DFT results

harmonic transition-state theory on RPBE//rev-vdW-DF2 gives CH3CH2OH* → CH3CH2O* + H* on Ru(0001) at a MeCp precoverage of 1.9 nm⁻² (1.59 nm² surface supercell) a log10 of the reverse reaction rate per site in s⁻¹ at unit coverages and 300 °C of 3.7.